solution-phase [Ir(NH3)3(H2O)3]⁴⁺ in H2O, octahedral, doublet
functional: B3LYP-D4/C-PCM with 12 explicit outer waters
remark: a species often fell apart among outer waters
number of hydrogen bonds donated to the outer waters: 11